- Mg diffusion along the Σ13 (320)[001] symmetric tilt grain boundary in fcc Cu: r²SCAN (remark: this method missed its lab check) segregation energy referenced to the solute's lowest-energy site in bulk Cu (negative values favor segregation) -0.72 eV